First-principles data

crystal & space group & case & functional & result \\
\hline
monoclinic CuAg2VS3Se & Cm & - & r2SCAN meta-GGA & Hill shear modulus 13.07 GPa; E_VRH 34.14 GPa; Voigt-Reuss-Hill Poisson ratio ν_VRH 0.306; longitudinal wave speed cL in a polycrystal 3.319 km/s; transverse elastic wave velocity in the polycrystal 1.754 km/s \\
cubic Zr12In2BiAs & Fm-3 & - & PET-MAD-S 1.6 (machine-learned potential) & Hill shear modulus 51.33 GPa; E_VRH 130.0 GPa; C11 171.8 GPa; C12 53.38 GPa; C44 46.65 GPa; Voigt-Reuss-Hill Poisson ratio ν_VRH 0.267 \\
Hf2FeCo6 & C2/m & - & PET-OMat-S (machine-learned potential) & Hill shear modulus 52.92 GPa; E_VRH 142.6 GPa; Voigt-Reuss-Hill Poisson ratio ν_VRH 0.347; longitudinal wave speed cL in a polycrystal 4.525 km/s; transverse elastic wave velocity in the polycrystal 2.189 km/s; Debye temperature derived from elastic moduli 313.1 K \\
HgS & R3m & on the lattice of CdS & Stillinger-Weber (force field) & Hill shear modulus 24.29 GPa; E_VRH 65.43 GPa; C11 105.6 GPa; C12 56.51 GPa; C13 51.62 GPa; C33 110.5 GPa \\
Fe2Pt2CoNi2 & C2/m & - & PET-OMat-S (machine-learned potential) & Hill shear modulus 114.5 GPa; E_VRH 277.1 GPa; Voigt-Reuss-Hill Poisson ratio ν_VRH 0.210; longitudinal wave speed cL in a polycrystal 4.819 km/s; transverse elastic wave velocity in the polycrystal 2.921 km/s; Debye temperature derived from elastic moduli 420.0 K \\
tetragonal Pb3HgSe4 & P4/mmm & - & PET-OMAD-S (machine-learned potential) & Hill shear modulus 20.51 GPa; E_VRH 54.25 GPa; C11 76.22 GPa; C12 50.52 GPa; C13 24.82 GPa; C33 106.2 GPa \\
rhombohedral PbSrPBr & R3m & - & GGA-PBEsol & Hill shear modulus 15.36 GPa; E_VRH 38.81 GPa; C11 62.66 GPa; C12 17.79 GPa; C13 16.73 GPa \\
tetragonal Cs2CdF4 & I4/mmm & in the Cs2MnF4 lattice & GGA-PBEsol & Hill shear modulus 15.47 GPa; E_VRH 42.64 GPa; C11 109.8 GPa; C12 37.70 GPa; C13 35.88 GPa; C33 87.67 GPa \\